Formula, Symmetry, Method, Result
AuInSe2, I-42m, Boltzmann equation in the hybrid HSE06, "relative coherence contribution to the lattice thermal conductivity at room temperature (BTE, HSE06) 3.80 %; lattice thermal conductivity anisotropy ratio κ_max/κ_min at room temperature (BTE, HSE06) 5.36; phonon thermal conductivity κph in the direction where it is lowest, from the Boltzmann equation with HSE06 at room temperature 0.65 W/mK; avg. phonon linewidth/frequency (300 K, BTE, HSE06) 1.68 %; κl,avg (HSE06, T = 300 K) 2.54 W/mK"
Hf2Fe7, C2/m, r2SCAN+rVV10, maximum local magnetic moment 2.69 μ_B; μ_0M_s 1.49 T; magnitude of the spin polarisation P at the Fermi energy 12 %; energy advantage of parallel spin alignment over the best alternative arrangement 79 meV per magnetic atom